Computed values

Crystal & Method & Result \\
\hline
exchange reaction Ir(CH$_{3}$)F$_{5}$(g) + Al(CH$_{3}$)$_{3}$(g) → Ir(CH$_{3}$)$_{2}$F$_{4}$(g) + Al(CH$_{3}$)$_{2}$F(g) & ωB97X-D3(BJ) & r(Ir–F) of the reacting bond in the first reactant 1.84 Å; Mayer's bond order for the reacting iridium-fluorine bond in the first-listed reactant 0.94; Hirshfeld stockholder charge of the first reactant's iridium atom 0.80 e; d(Al–C) of the reacting bond in the second reactant 1.96 Å; Mayer bond order of the reacting Al-C bond in the second reactant 1.05; Al Hirshfeld charge (reactant 2) 0.59 e \\
exchange reaction IrHF$_{5}$(g) + AlH$_{3}$(g) → IrH$_{2}$F$_{4}$(g) + AlH$_{2}$F(g) & ωB97X-D3(BJ) & r(Ir–F) of the reacting bond in the first reactant 1.91 Å; Mayer's bond order for the reacting iridium-fluorine bond in the first-listed reactant 0.77; Hirshfeld stockholder charge of the first reactant's iridium atom 0.77 e; d(Al–H) of the reacting bond in the second reactant 1.59 Å; Mayer bond order of the reacting Al-H bond in the second reactant 0.95; Al Hirshfeld charge (reactant 2) 0.49 e \\